DFT results

In2AsO4I (space group P-1), N on O's site / the study of a defect (r²SCAN+rVV10, against HSE06's band edges) / defect's formation energy in mid-gap, under the growth that favours it 2.80 eV
half-Heusler ZrPtPb, H<sub>i</sub> center / the study of a defect (r²SCAN+rVV10, against HSE06's band edges) / defect's formation energy in mid-gap, under the growth that favours it 1.54 eV